First-principles data

CuGaZrTe3 (P21/m, no. 11) was studied in r2SCAN+rVV10, where its Fermi-level DOS including spin-orbit effects equals 0.03 per eV per atom.

Within DFT-r2SCAN, Li4MgPt2Al (P-4m2, no. 115) is found to have a Fermi-level DOS including spin-orbit effects of 0.29 per eV per atom and an atomisation energy per atom including spin-orbit effects of 3.36 eV/atom.

Within r2SCAN+rVV10, LaSbSe (Imm2, no. 44) is found to have a Fermi-level DOS including spin-orbit effects of 0.06 per eV per atom.

Within DFT-r2SCAN, Pd2SnP (Pnma, no. 62) is found to have a Fermi-level DOS including spin-orbit effects of 0.27 per eV per atom.

Within DFT-r2SCAN, Ti4InSb (C2/m, no. 12) is found to have a Fermi-level DOS including spin-orbit effects of 0.83 per eV per atom.

CaAu4In (Cmcm, no. 63) was studied in DFT-r2SCAN, where its Fermi-level DOS including spin-orbit effects equals 0.31 per eV per atom.

Within DFT-r2SCAN, BaAuZn2P (I4mm) is found to have a Fermi-level DOS including spin-orbit effects of 0.24 per eV per atom.

HfZrNi (Cm, no. 8) was studied in DFT-r2SCAN, where its Fermi-level DOS including spin-orbit effects equals 0.91 per eV per atom and its atomisation energy per atom including spin-orbit effects equals 5.69 eV/atom.

V2Ni5Ir2 (P-1, no. 2) was studied in DFT-r2SCAN, where its Fermi-level DOS including spin-orbit effects equals 0.99 per eV per atom and its atomisation energy per atom including spin-orbit effects equals 5.20 eV/atom.

Ti6RhAu (Pm-3) was studied in DFT-r2SCAN, where its Fermi-level DOS including spin-orbit effects equals 0.82 per eV per atom.

Cr2Pd9Au (P4/mmm, no. 123) was studied in DFT-r2SCAN, where its Fermi-level DOS including spin-orbit effects equals 1.38 per eV per atom.

Ni15Al4Sb (P4/mmm, no. 123) was studied in DFT-r2SCAN, where its Fermi-level DOS including spin-orbit effects equals 0.53 per eV per atom.

Sc2BiAs (P63/mmc, no. 194) was studied in DFT-r2SCAN, where its Fermi-level DOS including spin-orbit effects equals 0.26 per eV per atom.

Within DFT-r2SCAN, Ta6WFe5 (Cmmm) is found to have a Fermi-level DOS including spin-orbit effects of 0.69 per eV per atom and an atomisation energy per atom including spin-orbit effects of 6.35 eV/atom.

Ti2NbIr (Fm-3m) was studied in DFT-r2SCAN, where its Fermi-level DOS including spin-orbit effects equals 1.07 per eV per atom and its atomisation energy per atom including spin-orbit effects equals 6.07 eV/atom.

La6Si2Te3Se (C2/m, no. 12) was studied in r2SCAN+rVV10, where its Fermi-level DOS including spin-orbit effects equals 0.39 per eV per atom.

Ti2VW (F-43m) was studied in DFT-r2SCAN, where its Fermi-level DOS including spin-orbit effects equals 1.21 per eV per atom and its atomisation energy per atom including spin-orbit effects equals 5.34 eV/atom.

Ta3Mo (Immm, no. 71) was studied in DFT-r2SCAN, where its Fermi-level DOS including spin-orbit effects equals 0.89 per eV per atom.

NiCo5Te8 (F-43m, no. 216) was studied in DFT-r2SCAN, where its Fermi-level DOS including spin-orbit effects equals 0.40 per eV per atom.

Y4CuTe3 (Cmmm) was studied in r2SCAN+rVV10, where its Fermi-level DOS including spin-orbit effects equals 0.71 per eV per atom.

Y5RuSn2 (Pnma, no. 62) was studied in DFT-r2SCAN, where its Fermi-level DOS including spin-orbit effects equals 0.71 per eV per atom.

Within DFT-r2SCAN, Ni4RhPt5 (P4/mmm, no. 123) is found to have a Fermi-level DOS including spin-orbit effects of 1.03 per eV per atom and an atomisation energy per atom including spin-orbit effects of 5.03 eV/atom.

Ni2Bi3Te (C2/m, no. 12) was studied in DFT-r2SCAN, where its Fermi-level DOS including spin-orbit effects equals 0.39 per eV per atom.

Within DFT-r2SCAN, Fe4Pd7Pt (P-1, no. 2) is found to have a Fermi-level DOS including spin-orbit effects of 0.69 per eV per atom.